DFT results

Calculations on PdPtAu2 [#123] with r2SCAN meta-GGA yield a density of states at the Fermi level with spin-orbit coupling of 0.65 per eV per atom.